Task: estimate the HISS result for Pd2CuGa [P4/mmm, No. 123] (+0.8% biaxial strain in the (001) plane).
Answer: density of electronic states g(E) within roughly 0.2 eV on either side of the Fermi level 0.151 states/eV per atom, average electron speed at the Fermi level 8.253 10⁵ m/s, elastic strain energy 1.095 meV atom⁻¹ and mean in-plane stress σ_∥ (positive = tensile) 1.453 GPa

Task: estimate the HSE06 result for TiPt7 [P-6m2].
Answer: density of electronic states g(E) within roughly 0.2 eV on either side of the Fermi level 0.753 states/eV per atom

Q: What does OFR2 give for Ca2Ir4InGe3 [P-4m2] (-3.6% uniaxial strain along [001], other dimensions held) (remark: doubtful)?
A: The density of electronic states g(E) within roughly 0.2 eV on either side of the Fermi level is 0.427 states/eV per atom.

Q: What does PBEsol give for Ga4Al4Sb5As3 [P3m1]?
A: The volume is 26.6 Å³/atom.